Calculated properties

| Crystal | Theory | Remark | E_a from the adsorbed reactant [eV] |
|---|---|---|---|
| dissociation of adsorbed CH3CCHCCH2 into CH3CCHCCH* and H* on Si-terminated NiSi2(111) | rev-vdW-DF2 | this method missed its lab check | 1.36 |